Simulation summary

r²SCAN gives a (001) slab of LiNaS (#129) a surface energy of 0.34 J/m².
r²SCAN gives the (10-11) surface of AlB2-type YB2 (P6/mmm) a surface energy of 1.80 J/m².
r²SCAN predicts that Rh5Zr3 (#63) has a volume of 16.4 Å^3/atom.
r2SCAN+rVV10 predicts that HgTl2SiTe4 (#121) has a calculated density of 7.58 g/cm^3, a decomposition energy ΔE_d (compound minus competing phases) of -19 meV/atom and a cohesive energy of the solid of 2.79 eV atom⁻¹. In experiments on HgTl2SiTe4 (I-42m), the density is 7.687 g/cm³ (tetragonal, X-ray density).
r²SCAN gives a (010) slab of ZnCu2SiSe2S2 (#31) a surface energy of 0.21 J/m².
r²SCAN predicts that L21 GaMnIr2 has a √⟨v_F²⟩ of 4.85 10⁵ m/s, a plasma frequency ω_p along a of 3.45 eV, a b-axis plasma frequency of 3.45 eV and a plasma energy along the c direction of 3.45 eV.
r²SCAN predicts that BeZr (#221) has a heat of formation of -0.12 eV atom⁻¹.
HSE06 gives CuNa3O2 (#72) a calculated smallest direct band-gap energy E_g,dir of 2.70 eV.
r2SCAN+rVV10 gives a (100) slab of ReSn4Hg3Ag8Se16 (#1) a surface energy of 0.26 J/m².
HSE06 gives MgAg2SiSe4 (#121) a calculated band gap of 1.79 eV.
r²SCAN gives Sc6Se2S (P21/c) a net spin moment of 0.00 μB per atom.
r²SCAN predicts that IrZr2 (#140) has a relative area of the {001} form in the equilibrium morphology of 4 %.